Computed values

PBEsol on rescaled r²SCAN geometries run on TaC (tantalum monocarbide) (Fm-3m), P at a vacancy trap on the Ta sublattice (remark: not checked against measurements; the small cell strains the interstitial, raising its energy) finished: log₁₀ cv for 50% P trapping at 100 °C (cv in vacancies per host atom) = -90.7, log₁₀ cv for 50% P trapping at 400 °C (cv in vacancies per host atom) = -50.4, log₁₀ cv for 50% P trapping at 800 °C (cv in vacancies per host atom) = -31.7